Simulation summary

When a free-standing (100) film of 6 cation layers cut from polar orthorhombic (Pca21) Hf0.5Zr0.5O2 (polar axis c, Hf and Zr in alternate planes, with 2 × (O added as a peroxide) on each face per 26 Å² cell) is calculated with HSE06 on r2SCAN+rVV10 geometries (remark: not checked against measurements; the k-mesh can miss a band edge), the electron affinity (from the bulk band edge, polarization's positive face) is 4.22 eV and the electron affinity (from the bulk band edge, polarization's negative face) is 4.38 eV.
We ran one-shot HSE06 on r2SCAN+rVV10 orbitals and geometries on a substrate-free HfO2 film 8 cation layers thick, cut parallel to the (-101) plane of the monoclinic P21/c crystal (exchange of one O for 2 F on both faces, 1 per face per 35 Å² cell) (remark: not checked against measurements; the k-mesh can miss a band edge) and found that its electron affinity (from the bulk band edge, mean of both faces) is 3.70 eV.
When a polar o-phase (Pca21) ZrO2 (101) film with 8 layers of metal ions and vacuum on both sides (polar axis: c, cell: 1x2 (74 Å²), adsorbates: OH⁻ (positive face) and H⁺ (negative face), pairs per cell: 3) is calculated with r2SCAN+rVV10 (remark: not checked against measurements; sensitive to the arrangement of H; the k-mesh can miss a band edge), the electron affinity (from the bulk band edge, polarization's positive face) is 2.07 eV and the electron affinity (from the bulk band edge, polarization's negative face) is 1.15 eV.